Calculated properties

Within PBEsol, harmonic, orthorhombic CsTe3YZn (Cmcm) (element: Cs) is found to have a 1D u_rms (Cs, 298 K, PBEsol) of 0.176 Å.